Simulation summary

Q: What does DFT (PBEsol) give for AgAu in P4/mmm (periodic 1/1 multilayer)?
A: The resistivity times mean free path, ρλ (along c) is 9.900 10⁻¹⁶ Ω m².

Task: estimate the DFT-LDA result for SrLaGe4 in P6/mmm (periodic 1/1 multilayer).
Answer: formation energy -0.6 eV/atom

When LaSi2 (I41/amd) is measured, the formation enthalpy is -44.4 kcal/mol (298 K).
Q: What does DFT (PBE) give for α-ThSi2-type LaSi2?
A: The formation energy is -0.7 eV/atom.

Task: estimate the DFT-LDA result for a 2D sheet of MoS2.
Answer: electron affinity 4.4 eV